DFT results

1. CrPdSe<sub>4</sub> [C2/m]: r²SCAN+rVV10 ħω_p 3.00 eV, rms electron group velocity at E<sub>F</sub> 4.23 ×10⁵ m/s, ρ<sub>0λ</sub> product 24.9 ×10⁻¹⁶ Ω m², min. plasma freq. 2.34 eV, largest intraband plasma frequency 3.68 eV, resistivity–mean free path product along the best axis 16.7 ×10⁻¹⁶ Ω m²
2. BiO<sub>6</sub>SnSr<sub>2</sub> [P2<sub>1</sub>/c]: r2SCAN meta-GGA n(Bi 6s) per atom summed over filled states 1.4, Bi 6s-band center vs. E<sub>F</sub> (occupied states) -9.17 eV, n(Bi 6p) per atom summed over filled states 1.2, Bi 6p-band center vs. E<sub>F</sub> (occupied states) -5.19 eV, n(Sn 5s) per atom summed over filled states 0.7, Sn 5s-band center vs. E<sub>F</sub> (occupied states) -7.37 eV
3. C<sub>7</sub>H<sub>5</sub>BrO<sub>3</sub> [P-1]: r²SCAN+rVV10 mean net atomic charge of C from Bader analysis 0.31 e, mean net atomic charge of H from Bader analysis 0.32 e, mean net atomic charge of O from Bader analysis -1.23 e, mean net atomic charge of Br from Bader analysis -0.09 e
4. FePd5Cu2 [Fmm2]: r2SCAN meta-GGA ρλ figure of merit along the worst transport axis 16.4 ×10⁻¹⁶ Ω m², degree of transport spin polarisation 51 %
5. I<sub>3</sub>RbYb [Pnma]: r²SCAN+rVV10 shifted to the HSE06 gap RI (long-wavelength limit) 1.86, electronic contribution to the dielectric constant 3.44, 589 nm refractive index 1.91, double refraction at long wavelengths 0.029, refractive-index anisotropy at 589 nm 0.046, V-number 21
6. TlCaUCl6 [P-31c]: r²SCAN+U E above hull 42 meV per atom, density ρ 3.80 g/cc
7. Ag<sub>2</sub>RuY<sub>5</sub> [Pbam]: r2SCAN meta-GGA Y 4d projected DOS at the Fermi level (states/eV per Y atom) 0.93, Ru 4d projected DOS at the Fermi level (states/eV per Ru atom) 0.24, Ag 4d projected DOS at the Fermi level (states/eV per Ag atom) 0.052
8. Ra2V3HP6O22 [P-1]: r²SCAN+U E above hull 0.0 meV per atom, density ρ 4.26 g/cc, formation energy per atom including spin-orbit coupling -2.679 eV atom⁻¹
9. O<sub>3</sub>Pb<sub>2</sub> [Cmcm]: r²SCAN+rVV10 bulk modulus B<sub>0</sub> 85 GPa
10. Co<sub>4</sub>Ga<sub>3</sub>V [I4/mmm]: r2SCAN meta-GGA bulk modulus B<sub>0</sub> 187 GPa
11. Ba3AlO4 [Pnma]: r2SCAN meta-GGA bulk modulus B<sub>0</sub> 63 GPa
12. CuLiO<sub>4</sub>Pt [Imma]: r2SCAN meta-GGA modulus of the Cu atomic spin moment with SO coupling 0.99 Bohr magnetons
13. Na<sub>3</sub>LiTi<sub>2</sub>Si<sub>4</sub>O<sub>14</sub>·2H<sub>2</sub>O [C2/c]: r2SCAN meta-GGA n(Ti 3d) per atom summed over filled states 1.9, titanium 3d band centre (filled states only, valence band top at zero) -2.82 eV, n(H 1s) per atom summed over filled states 0.4, hydrogen 1s band centre (filled states only, valence band top at zero) -6.09 eV, n(Si 3p) per atom summed over filled states 0.9, silicon 3p band centre (filled states only, valence band top at zero) -4.15 eV
14. Sc8FeBi2 [Immm]: r2SCAN meta-GGA ħω_p 2.07 eV, rms electron group velocity at E<sub>F</sub> 2.24 ×10⁵ m/s, ρ<sub>0λ</sub> product 28.1 ×10⁻¹⁶ Ω m², min. plasma freq. 1.54 eV, largest intraband plasma frequency 2.75 eV, resistivity–mean free path product along the best axis 17.3 ×10⁻¹⁶ Ω m²
15. Au<sub>2</sub>Si<sub>2</sub>Th [I4/mmm]: r2SCAN meta-GGA ratio of absorption cross-section to particle volume for a small sphere suspended in water at wavelengths of 400 to 700 nm 12 μm²/μm³, ratio of absorption cross-section to particle volume for a small sphere suspended in water at wavelengths of 700 to 1350 nm 5.1 μm²/μm³
16. AgCs<sub>2</sub>NbS<sub>4</sub> [Fddd]: r²SCAN+rVV10 valence-band separation E<sub>v1</sub> − E<sub>v2</sub> 0.17 eV
17. CrPd<sub>12</sub>V<sub>3</sub> [P4/mmm]: r2SCAN meta-GGA density of states at the Fermi energy 0.89 per eV per atom
18. Ca<sub>4</sub>N<sub>8</sub>Nb<sub>3</sub>Zr [R-3m]: r2SCAN meta-GGA Ca 3d projected DOS at the Fermi level (states/eV per Ca atom) 0.16, Zr 4d projected DOS at the Fermi level (states/eV per Zr atom) 0.33, Nb 4d projected DOS at the Fermi level (states/eV per Nb atom) 0.88, N 2p projected DOS at the Fermi level (states/eV per N atom) 0.13
19. Al<sub>5</sub>V [P6<sub>3</sub>22]: r2SCAN meta-GGA ħω_p 2.49 eV, rms electron group velocity at E<sub>F</sub> 2.69 ×10⁵ m/s, ρ<sub>0λ</sub> product 24.3 ×10⁻¹⁶ Ω m², min. plasma freq. 2.21 eV, largest intraband plasma frequency 2.61 eV, resistivity–mean free path product along the best axis 22.6 ×10⁻¹⁶ Ω m²
20. AsBa<sub>2</sub>HPd [P2<sub>1</sub>/m]: r²SCAN+rVV10 E above hull 15 meV per atom, atomization energy per atom 3.82 eV atom⁻¹, density ρ 5.84 g/cc
21. Nb2NiZn3 [P63/mmc]: r2SCAN meta-GGA (remark: metallic, and in good metals electrons carry most of the heat) bulk modulus divided by modulus of rigidity 1.79, longitudinal wave velocity 5.85 km/s, shear sound velocity 3.31 km/s, average sound velocity 3.68 km/s, Θ<sub>D</sub> 453 K, minimum lattice thermal conductivity 1.2 W/(m·K)
22. Al<sub>2</sub>Au<sub>7</sub>Cu<sub>2</sub> [Immm]: r2SCAN meta-GGA magnitude of C<sub>Q</sub>(Al) 5.67 MHz, position of the highest-frequency peak in the aluminum NQR spectrum 1.56 MHz
23. BaTaNbS6 [P3]: r²SCAN+rVV10 shifted to the HSE06 gap calculated offset of the absorption onset above the band gap 0.22 eV, optical absorption edge at 10 μm⁻¹ (direct transitions only) 2.10 eV, α<sub>direct</sub> at λ = 589 nm 10 per μm, photovoltaic efficiency limit of a 0.5 μm film from direct optical transitions 19.6 %
24. AuMg<sub>2</sub>SnSr [I4mm]: r2SCAN meta-GGA ratio of absorption cross-section to particle volume for a small sphere suspended in water at wavelengths of 400 to 700 nm 18 μm²/μm³, ratio of absorption cross-section to particle volume for a small sphere suspended in water at wavelengths of 700 to 1350 nm 6.7 μm²/μm³
25. HfNb<sub>3</sub>Ru<sub>4</sub> [Pmmm]: r2SCAN meta-GGA spontaneous magnetization 0.12 T, spin polarization at the Fermi level 50 %
26. FeLi<sub>4</sub>O<sub>6</sub>Sb [C2]: r²SCAN+U shifted to the HSE06 gap RI (λ = 589 nm, ⊥ ab plane) 1.87, principal refractive index at 589 nm (4° from b) 1.94, n(589 nm) at 4° from the a axis 1.95
27. Mn3OF5 [P1]: r²SCAN+U effective electron mass along a direction 11° from [010] 1.6 m₀, electron effective mass in a direction tilted 5 degrees from the c axis 4.1 m₀
28. AuRhSb<sub>6</sub> [C2/m]: r²SCAN+rVV10 density of states at the Fermi energy 0.50 per eV per atom
29. Nb3GaN [Cmcm]: r2SCAN meta-GGA n(N 2p) per atom summed over filled states 4.0, N 2p-band center vs. E<sub>F</sub> (occupied states) -6.08 eV
30. FeSc<sub>2</sub>Zn [P4/mmm]: r2SCAN meta-GGA Sc 3d projected DOS at the Fermi level (states/eV per Sc atom) 0.78, Fe 3d projected DOS at the Fermi level (states/eV per Fe atom) 1.32, Zn 3d projected DOS at the Fermi level (states/eV per Zn atom) 0.014
31. Ba<sub>2</sub>InO<sub>11</sub>V<sub>3</sub> [P2<sub>1</sub>/c]: r2SCAN meta-GGA effective mass of electrons along the crystallographic b axis 4.5 m₀, electron effective mass in a direction tilted 2 degrees from the c axis 8.2 m₀, conduction-band effective mass 2° off the bc-plane normal 42 m₀
32. AlRhSc [Imma]: r2SCAN meta-GGA density of states at the Fermi energy 0.63 per eV per atom